| Compound | Space group | Case | Functional | Result |
|---|---|---|---|---|
| NbTi5C6 | P-3m1 | +1.5% uniaxial strain along [0001] | r2SCAN | unit-cell edge length a 3.074 angstrom; lattice parameter c 15.29 angstrom; crystal density 5.364 g/cc; mean nearest-neighbor separation 2.177 angstrom; d_min(C–first shell) 2.166 angstrom; maximum first-shell C–neighbour separation r_max 2.213 angstrom |
| tetragonal HfCo2Ag | P4/mmm, No. 123 | on the lattice of HfCo2Cu | PBEsol | min. optical phonon freq. at Γ (imag. as negative) 135.7 cm-1 |
| monoclinic ZrHfSe2Te2 | P2/m, No. 10 | - | HSE06+D3(BJ) | D(E) averaged from about 0.2 eV below to about 0.2 eV above EF 0.080 states/eV per atom; polycrystalline shear modulus in the Voigt-Reuss-Hill approximation 29.03 GPa; polycrystalline Young's modulus (Hill) 69.24 GPa; νH 0.193 |
| orthorhombic PdRh3Co6 | Amm2, No. 38 | - | PET-OMat-S (machine-learned potential) | ΔHf 0.1 eV/atom |